DFT results

crystal & space group & system & functional & result \\
\hline
rhombohedral MnZnTi2O6 & R3, no. 146 & Va_Zn^{0} center, 40-atom simulation cell, with respect to the elemental phases & r2SCAN+rVV10 & E$_{f}$ 2.64 eV \\
YLuO3 & R-3 & - & GGA-PBEsol & calculated bandgap 4.20 eV \\